DFT results

Task: estimate the transition-state theory on HSE06-D3(BJ)//r2SCAN+rVV10 result for the reaction [C6H4N3]* + Ru(EtCp)2 → EtCp* + [C6H4N3]Ru(EtCp) (Ru(EtCp)2 = bis(ethylcyclopentadienyl)ruthenium) at a full inhibitor layer of benzotriazole (bound by benzotriazole + OH* → C6H4N3* + H2O; 2.1 per nm²) on non-crystalline SiO2 with 4.1 surface OH groups per square nanometer (10 Pa gas pressure, 1.45 nm² cell) (remark: not checked against measurements; a higher saddle may lie on the way; from a constrained structure, not a true saddle; one patch of a glass that a learned potential made; the slab has a lower form; with estimated vibrations).
Answer: log10 of the rate constant of the reaction from the adsorbed state in s⁻¹ (250 °C) -35.0

Task: estimate the transition-state theory on rev-vdW-DF2//r2SCAN+rVV10 result for the reaction [C2H6N]* + AlMe2(OiPr) → Me* + [C2H6N]AlMe(OiPr) (AlMe2(OiPr) = isopropoxodimethylaluminium) at a full inhibitor layer of bis(dimethylamino)dimethylsilane (bound by SiMe2(NMe2)2 → SiC4H12N* + C2H6N*; 1.3 per nm²) on clean (110) facet of W (10 Pa gas pressure, 1.48 nm² cell) (remark: not checked against measurements; from a constrained structure, not a true saddle; the top may be a constrained point on the way into the layer; with estimated vibrations).
Answer: log10 of the rate constant of the reaction from the adsorbed state in s⁻¹ (250 °C) -0.9

Task: estimate the transition-state theory on optB88-vdW//r2SCAN+rVV10 result for the reaction Hf(NMe2)4 → HfC8H24N4(H)* (in which the surface's O-H bond parts, with what it took from the surface in brackets; Hf(NMe2)4 = tetrakis(dimethylamido)hafnium) at a full inhibitor layer of trimethoxy(propyl)silane (bound by Si(nPr)(OMe)3 + H* → SiC5H13O2* + CH4O; 2.5 per nm²), less one molecule per cell, on non-crystalline HfO2 with 6.7 surface OH groups per square nanometer (10 Pa gas pressure, 1.19 nm² cell) (remark: not checked against measurements; one patch of a glass that a learned potential made; with estimated vibrations).
Answer: log10 of the rate constant of the reaction from the adsorbed state in s⁻¹ (250 °C) 4.9

Task: estimate the transition-state theory on rev-vdW-DF2//r2SCAN+rVV10 result for the reaction RuO4 → RuO4* (in which the surface's Si-N bond parts) at a full inhibitor layer of benzenethiol (bound by PhSH + NH2* → C6H5S* + NH3; 3.4 per nm²), less one molecule per cell, on amorphous Si3N4, surface groups: 4.3 NH2/nm² + 4.3 NH/nm² (10 Pa gas pressure, 1.16 nm² cell) (remark: not checked against measurements; a higher saddle may lie on the way; from a constrained structure, not a true saddle; its edge-sharing tetrahedra may be unusually reactive; one patch of a glass that a learned potential made; the slab has a lower form; with estimated vibrations).
Answer: log10 of the rate constant of the reaction from the adsorbed state in s⁻¹ (250 °C) -13.3

Task: estimate the transition-state theory on HSE06-D3(BJ)//r2SCAN+rVV10 result for the reaction O-H* + Mo(NMe2)4 → O-Mo(NMe2)3* + HNMe2 (Mo(NMe2)4 = tetrakis(dimethylamido)molybdenum) at a full inhibitor layer of (dimethylamino)trimethylsilane (bound by SiMe3(NMe2) + H* → SiC3H9* + C2H7N; 2.7 per nm²) on non-crystalline Al2O3 with 7.2 surface OH groups per square nanometer (10 Pa gas pressure, 1.11 nm² cell) (remark: not checked against measurements; one patch of a glass that a learned potential made; the slab has a lower form; with estimated vibrations).
Answer: log10 of the rate constant of the reaction from the adsorbed state in s⁻¹ (250 °C) -15.0

Task: estimate the transition-state theory on rev-vdW-DF2//r2SCAN+rVV10 result for the reaction [C2H2N3]H* + Hf(NMe2)4 → [C2H2N3]Hf(NMe2)3* + HNMe2 (Hf(NMe2)4 = tetrakis(dimethylamido)hafnium) at a full inhibitor layer of 1,2,4-triazole (bound by triazole → C2H3N3*; 3.8 per nm²) on clean (0001) facet of Ru (10 Pa gas pressure, 1.57 nm² cell) (remark: not checked against measurements; with estimated vibrations).
Answer: log10 of the rate constant of the reaction from the adsorbed state in s⁻¹ (250 °C) -0.9

Q: What does transition-state theory on ωB97M-V//r2SCAN+rVV10 give for the reaction hexyne → C6H10* (in which the surface's Si-Si bond parts; hexyne = 3-hexyne) on Si(100)-(2×1), with one H on each dimer atom (1.18 nm² cell, gas at 10 Pa) (remark: r2SCAN+rVV10 missed its lab check on sticking probabilities; with estimated vibrations)?
A: The log10 of the rate constant of the reaction from the adsorbed state in s⁻¹ (250 °C) is -9.1.

Task: estimate the transition-state theory on rev-vdW-DF2//r2SCAN+rVV10 result for the reaction MoCp2H2 → MoH(C5H5)2* + H* (MoCp2H2 = bis(cyclopentadienyl)dihydridomolybdenum) on non-crystalline TiO2 with 4.1 surface OH groups per square nanometer (10 Pa gas pressure, 1.46 nm² cell) (remark: this method missed its lab check on sticking probabilities; one patch of a glass that a learned potential made; with estimated vibrations).
Answer: log10 of the rate constant of the reaction from the adsorbed state in s⁻¹ (250 °C) -3.5